Computed values

With PBEsol+DMFT, we obtain for a bromine substitutional on boron (Br_{B}) in AlB2-type NbB2 (P6/mmm) (6.25% Br doping) a largest long-lived d-shell local moment in the paramagnetic state of 0.094 μB and a largest instantaneous d-electron local moment of 1.697 μB. With DFT (r2SCAN), we obtain for a gallium substitutional on vanadium (Ga_{V}) in zircon-type YVO4 (site fraction 1/8) a M_tot per cell of 2 μB and a largest local magnetic moment (spin contribution) of 0.378 μB. With DFT (r2SCAN), we obtain for Co5Ni4Cu3 (Cm) a formation energy from the elements of 0.07 eV/atom. With DFT (LDA), we obtain for a 2D sheet of SnTeS4 (C2/m) (5 ML) (remark: doubtful: the cell may not be fully relaxed) an ionization potential of 6.00 eV. With r2SCAN+D3(BJ)-ATM, we obtain for the (101) surface of AgBiOSe (P4/nmm) (3.7 Å film) an electron affinity (EA) of 3.25 eV. With vdW-DF3-opt1, we obtain for an indium substitutional on gallium (In_{Ga}) (next to 2 Co and 3 Ga) in LaCoGa6 (P4/mmm) (site fraction 1/24) a D(E) averaged from about 0.4 eV below to about 0.4 eV above EF of 0.413 states/eV per atom. With DFT (r2SCAN), we obtain for a neutral silver vacancy defect (Vac_{Ag}) in YPtAg2 (I4/mmm) (36-atom simulation cell) a D(E) averaged from about 0.4 eV below to about 0.4 eV above EF of 0.301 states/eV per atom. Calculations on a germanium substitutional on zinc (Ge_{Zn}) in ZnTe (P6422) (site fraction 1/12) with DFT (PBEsol) yield a calculated largest energy gap near the Fermi level of 0.559 eV and a calculated energy of the lowest unoccupied state relative to the highest occupied state of 0.559 eV. In experiments on undoped ZnTe (F-43m), the band gap is 2.26 eV (298 K). Calculations on WTiO4 (I-4m2) with DFT (PBEsol) yield a bulk modulus of 196 GPa. Calculations on Pt3Ni4(11-20) (R-3m) (4.0 Å thick film) with MEAM (force field) yield a specific surface energy of 1.86 J/m². Calculations on a (110) film of SrMnZrN3 (about 9 Å thick (on the ordered crystal's own axes), with Ca for the outermost Sr) with DFT (PBEsol) yield an ionization potential of 3.32 eV. With r2SCAN+rVV10, we obtain for an iron substitutional on molybdenum (Fe_{Mo}) (site 1 of 3) in WMo3SSe7 (Pm) (site fraction 1/12) an energy of substitution of 2.89 eV. With DFT (PBEsol), we obtain for the (110) surface of La2PdAs (Cmcm) (8.1 Å film) a D(E) averaged from about 0.2 eV below to about 0.2 eV above EF of 0.721 states/eV per atom. With DFT (PBEsol), we obtain for InAlAsSb(11-20) (R3m) (8.6 Å thick film) a specific surface energy of 0.49 J/m². Calculations on MgNiSi3 (C2/m) with DFT (PBEsol) yield a unit-cell edge length a of 3.743 Å, a unit-cell parameter b of 21.26 Å and a c-axis lattice parameter of 3.811 Å. Calculations on a phosphorus substitutional on sulfur (P_{S}) (site 3 of 5) in a sheet of Hf2Zr2S5Te3 (site fraction 1/15) with DFT (PBEsol) (remark: doubtful) yield an energy of substitution of 2.10 eV. With DFT (PBEsol), we obtain for Ag13In2 (P-1) a bulk modulus of 111 GPa. Calculations on MnPd3Ga2 (P4/mmm) with DFT (r2SCAN) yield a net spin moment of 0.74 μ_B/atom. Calculations on AuAg2SiSe4(100) (I-42m) (14.4 Å thick film) with r2SCAN+SOC yield a work function φ of 5.89 eV. Calculations on a thin (101)-oriented layer of Ag6Al (approximately 9 Å thick, {771} in cubic notation, with copper replacing the outermost silver) with hybrid DFT (HSE06) (remark: doubtful) yield a D(E) averaged from about 0.2 eV below to about 0.2 eV above EF of 0.244 states/eV per atom. With DFT (r2SCAN), we obtain for a neutral gold vacancy defect (Vac_{Au}) (site 4 of 5) in Pd3Au12In (P4/mmm) (32-atom simulation cell) a D(E) averaged from about 0.4 eV below to about 0.4 eV above EF of 0.300 states/eV per atom. Calculations on Cs2Pb2STe2(010) (C2/m) (10.5 Å thick film) with DFT (r2SCAN) yield an electron affinity (EA) of 2.17 eV. Calculations on a gallium substitutional on silicon (Ga_{Si}) (site 1 of 2) in δ′-SrSiO3 (site fraction 1/8) with MS1 yield a M_tot per cell of 1.001 μB and a largest local magnetic moment (spin contribution) of 0.641 μB. Calculations on BaLaZn2Si2 (P-3m1) with DFT (r2SCAN) yield an atomic volume of 24.6 Å³/atom.